DFT results

We ran r2SCAN meta-GGA on monoclinic La3Co2Zn2 in C2/m, #12 and found that its elastic modulus c11 is 84.7 GPa, its elastic modulus c12 is 42.0 GPa, its elastic modulus c13 is 39.0 GPa, its elastic modulus c22 is 74.5 GPa, its elastic modulus c23 is 43.9 GPa and its elastic modulus c33 is 71.9 GPa.

We ran r2SCAN meta-GGA on tetragonal ScCrIr4Ga2 in P4/mmm, #123 and found that its calculated band gap E_g is 0.00 eV.

We ran r2SCAN meta-GGA on trigonal RbNaPtF6 in P312, #149 and found that its heat of formation is -2.32 eV/atom.

When orthorhombic YBe2B4O8(BO3) in Pna21, #33 is calculated with r2SCAN meta-GGA, the bulk modulus B is 116 GPa.

We ran r2SCAN meta-GGA on β-Ti3Au and found that its Ti 3d projected DOS at the Fermi level (states/eV per Ti atom) is 0.97 and its Au 5d projected DOS at the Fermi level (states/eV per Au atom) is 0.10.

When rhombohedral Rb3Y3NbS8 in R-3m, #166 is calculated with HSE06 hybrid DFT, the max. abs. magnetic moment per Nb atom (within atomic spheres) is 0.65 μ_B.

We ran r2SCAN meta-GGA on rhombohedral Mg2GaAs in R-3m, #166 and found that its Ga–Ga nearest-neighbor distance is 2.56 Å, its nearest-neighbour Mg–As distance is 2.58 Å and its nearest-neighbour Mg–Ga distance is 2.71 Å.

We ran r2SCAN+U on Cr2TiO4 in I41/amd and found that its electron DOS mass m_de is 1.9 m_0, its effective density of states at the conduction band edge at room temperature is 6.5e+19 cm⁻³, its gap to the next-higher conduction band in the same spin channel is 0.08 eV, its m_h* is 4.2 m_0, its valence-band density-of-states effective mass is 4.6 m_0 and its effective density of states in the valence band at room temperature is 2.5e+20 cm⁻³.